First-principles data

ordered InSb0.25As0.25P0.5 (P-42m) by r²SCAN (remark: doubtful: it includes the strain energy of another functional's geometry) => mixing enthalpy with respect to P-43m In4Sb3As and P-43m In4AsP3 31.33 meV/atom